Ca2LaMg2In2 (space group R-3m) / r²SCAN / average imaginary part of the interband relative permittivity (800–2500 nm): 28